Computed values

formula, symmetry, functional, remark, result
La4SnSe3 (lanthanum tin selenide), I4/mmm, PET-OMat-S (machine-learned potential), -, G_VRH 29.65 GPa; Young's modulus (Voigt–Reuss–Hill average) 76.42 GPa; second-order elastic constant C11 143.7 GPa; second-order elastic constant C12 17.29 GPa; second-order elastic constant C13 17.79 GPa; second-order elastic constant C33 149.7 GPa
Hf8Co4As3P, Cm, PET-OMat-S (machine-learned potential), -, G_VRH 74.70 GPa; Young's modulus (Voigt–Reuss–Hill average) 192.1 GPa; ν_H 0.286; longitudinal wave velocity of the polycrystalline aggregate 4.614 km/s; transverse acoustic velocity v_T in polycrystalline form 2.527 km/s; θ_D from elastic constants 326.1 K
Ba2CoKN (barium cobalt potassium nitride), P4/mmm, PET-OMat-S (machine-learned potential), -, G_VRH 24.92 GPa; Young's modulus (Voigt–Reuss–Hill average) 60.68 GPa; second-order elastic constant C11 64.57 GPa; second-order elastic constant C12 3.91 GPa; second-order elastic constant C13 15.48 GPa; second-order elastic constant C33 157.2 GPa
Zr4Ti3Al5V4 intermetallic, I4mm, PET-OMat-S (machine-learned potential), -, G_VRH 46.20 GPa; Young's modulus (Voigt–Reuss–Hill average) 121.6 GPa; second-order elastic constant C11 162.1 GPa; second-order elastic constant C12 72.60 GPa; second-order elastic constant C13 93.59 GPa; second-order elastic constant C33 145.5 GPa
NiW3 intermetallic, Fm-3m, EAM (force field), -, G_VRH 116.9 GPa; Young's modulus (Voigt–Reuss–Hill average) 301.3 GPa; second-order elastic constant C11 368.9 GPa; second-order elastic constant C12 171.7 GPa; second-order elastic constant C44 131.0 GPa; ν_H 0.288
Sr2AuP (strontium gold phosphide), R3m, N12, -, G_VRH 16.32 GPa; Young's modulus (Voigt–Reuss–Hill average) 41.80 GPa; second-order elastic constant C11 57.83 GPa; second-order elastic constant C12 23.56 GPa; second-order elastic constant C13 18.53 GPa
Fe2Co3MnNi2 intermetallic, Cmmm, DFT (PBEsol), not the ground state, G_VRH 115.8 GPa; Young's modulus (Voigt–Reuss–Hill average) 292.5 GPa; ν_H 0.263; longitudinal wave velocity of the polycrystalline aggregate 6.276 km/s; transverse acoustic velocity v_T in polycrystalline form 3.562 km/s; θ_D from elastic constants 538.8 K
Sr2LuFeO6 (strontium lutetium iron oxide), Fm-3m, r2SCAN meta-GGA, -, G_VRH 84.28 GPa; Young's modulus (Voigt–Reuss–Hill average) 215.3 GPa; second-order elastic constant C11 310.6 GPa; second-order elastic constant C12 86.34 GPa; second-order elastic constant C44 69.52 GPa; max. atomic spin moment m_s 2.567 μB
MnPt2Ni3 intermetallic, Pmmm, PET-OMat-S (machine-learned potential), -, G_VRH 77.61 GPa; Young's modulus (Voigt–Reuss–Hill average) 203.0 GPa; ν_H 0.308; longitudinal wave velocity of the polycrystalline aggregate 4.576 km/s; transverse acoustic velocity v_T in polycrystalline form 2.412 km/s; θ_D from elastic constants 342.4 K
Y3CuS6 (yttrium copper sulfide), P-1, DFT (PBEsol), -, G_VRH 25.92 GPa; Young's modulus (Voigt–Reuss–Hill average) 68.50 GPa; ν_H 0.322; longitudinal wave velocity of the polycrystalline aggregate 4.911 km/s; transverse acoustic velocity v_T in polycrystalline form 2.519 km/s; θ_D from elastic constants 303.3 K
Sc5Co4Sn intermetallic, P4/mmm, PET-OMat-S (machine-learned potential), -, G_VRH 45.11 GPa; Young's modulus (Voigt–Reuss–Hill average) 116.8 GPa; second-order elastic constant C11 172.4 GPa; second-order elastic constant C12 48.73 GPa; second-order elastic constant C13 64.22 GPa; second-order elastic constant C33 152.4 GPa
La4SiGe3, Cm, SevenNet-l3i5 (machine-learned potential), -, G_VRH 22.93 GPa; Young's modulus (Voigt–Reuss–Hill average) 61.01 GPa; ν_H 0.330; longitudinal wave velocity of the polycrystalline aggregate 3.823 km/s; transverse acoustic velocity v_T in polycrystalline form 1.924 km/s; θ_D from elastic constants 214.5 K
Zr3Pd3Al2Ga, Amm2, MACE-MPA-0 (machine-learned potential), doubtful: it relaxed to a cell whose proportions differ from the given one's by over 8%, G_VRH 36.30 GPa; Young's modulus (Voigt–Reuss–Hill average) 99.67 GPa; ν_H 0.373; longitudinal wave velocity of the polycrystalline aggregate 4.925 km/s; transverse acoustic velocity v_T in polycrystalline form 2.218 km/s; θ_D from elastic constants 284.6 K
CdPt4PdSb (cadmium platinum palladium antimonide), P4/mmm, PET-MAD-S 1.6 (machine-learned potential), -, G_VRH 54.02 GPa; Young's modulus (Voigt–Reuss–Hill average) 146.0 GPa; second-order elastic constant C11 218.0 GPa; second-order elastic constant C12 135.9 GPa; second-order elastic constant C13 139.1 GPa; second-order elastic constant C33 211.3 GPa
Fe3Pt2Pd3, P-4m2, EAM (force field), -, G_VRH 59.02 GPa; Young's modulus (Voigt–Reuss–Hill average) 162.2 GPa; second-order elastic constant C11 262.6 GPa; second-order elastic constant C12 197.1 GPa; second-order elastic constant C13 193.1 GPa; second-order elastic constant C33 243.3 GPa
Fe6AlGaSi4, P6/mmm, HSE06 hybrid DFT, doubtful, G_VRH 85.21 GPa; Young's modulus (Voigt–Reuss–Hill average) 209.4 GPa; second-order elastic constant C11 292.0 GPa; second-order elastic constant C12 70.79 GPa; second-order elastic constant C13 31.41 GPa; second-order elastic constant C33 306.0 GPa
K2GeBr4, I4/mmm, PET-MAD-S 1.6 (machine-learned potential), -, G_VRH 8.81 GPa; Young's modulus (Voigt–Reuss–Hill average) 22.87 GPa; second-order elastic constant C11 43.95 GPa; second-order elastic constant C12 5.13 GPa; second-order elastic constant C13 9.12 GPa; second-order elastic constant C33 35.83 GPa
Pt4TiSSe9, P3m1, r²SCAN+rVV10, -, G_VRH 26.69 GPa; Young's modulus (Voigt–Reuss–Hill average) 66.23 GPa; second-order elastic constant C11 158.3 GPa; second-order elastic constant C12 51.09 GPa; second-order elastic constant C13 25.60 GPa; second-order elastic constant C33 24.57 GPa
LiTlO (lithium thallium oxide), Pmmn, rVV10, -, G_VRH 11.52 GPa; Young's modulus (Voigt–Reuss–Hill average) 30.91 GPa; ν_H 0.342
Pt7Pb, Fm-3m, GFN1-xTB (tight binding), -, G_VRH 8.47 GPa; Young's modulus (Voigt–Reuss–Hill average) 25.00 GPa; second-order elastic constant C11 200.1 GPa; second-order elastic constant C12 161.5 GPa; second-order elastic constant C44 4.52 GPa; ν_H 0.476
Pb3HgSSe3, Cm, DFT (PBEsol), -, G_VRH 17.04 GPa; Young's modulus (Voigt–Reuss–Hill average) 43.83 GPa; ν_H 0.286; longitudinal wave velocity of the polycrystalline aggregate 2.639 km/s; transverse acoustic velocity v_T in polycrystalline form 1.444 km/s
BeCd3S4 (beryllium cadmium sulfide), P-43m, vdW-DF2, -, G_VRH 21.85 GPa; Young's modulus (Voigt–Reuss–Hill average) 57.87 GPa; second-order elastic constant C11 73.86 GPa; second-order elastic constant C12 45.22 GPa; second-order elastic constant C44 29.02 GPa
Ta6MoW4Rh intermetallic, Imm2, SevenNet-l3i5 (machine-learned potential), -, G_VRH 51.61 GPa; Young's modulus (Voigt–Reuss–Hill average) 144.6 GPa; ν_H 0.401; longitudinal wave velocity of the polycrystalline aggregate 4.339 km/s; transverse acoustic velocity v_T in polycrystalline form 1.767 km/s; θ_D from elastic constants 232.1 K
FePd6Co intermetallic, P4/mmm, PET-OMat-S (machine-learned potential), -, G_VRH 63.47 GPa; Young's modulus (Voigt–Reuss–Hill average) 166.0 GPa; second-order elastic constant C11 193.7 GPa; second-order elastic constant C12 120.2 GPa; second-order elastic constant C13 117.8 GPa; second-order elastic constant C33 194.7 GPa